Compound & Case & Theory & Remark & Molecular adsorption energy (negative if bound) [eV] \\
\hline
a-HfO2:OH (6.7 per nm²) with Ru(chd)(CO)2* from the Ru(chd)(CO)3 → Ru(chd)(CO)2* + CO step & H2 adsorbed, in-plane cell area 1.19 nm² & r2SCAN+rVV10 & not checked against measurements; one patch of a glass that a learned potential made & -0.10 \\
clean W(110) & HfCl4 adsorbed on a full inhibitor layer of 1-octanethiol (bound by OctSH → C8H17S* + ½ H2; 6.1 per nm²), less one molecule per cell,, in-plane cell area 1.48 nm² & r2SCAN+rVV10 & not checked against measurements & -0.34 \\
amorphous SiO2 with 4.1 OH per nm² & tris(cyclopentadienyl)lanthanum adsorbed on a full inhibitor layer of (dimethylamino)trimethylsilane (bound by SiMe3(NMe2) + H* → SiC3H9* + C2H7N; 2.8 per nm²), 1.45 nm² cell & r2SCAN+rVV10 & not checked against measurements; one patch of a glass that a learned potential made; the slab has a lower form & -0.86 \\
bare Cu(111) & AlCl3 adsorbed on a full inhibitor layer of aniline (bound by aniline → C6H6N* + ½ H2; 5.4 per nm²), less one molecule per cell,, 1.48 nm² cell & rev-vdW-DF2//r2SCAN+rVV10 & not checked against measurements; it binds more strongly between the inhibitors & -0.85 \\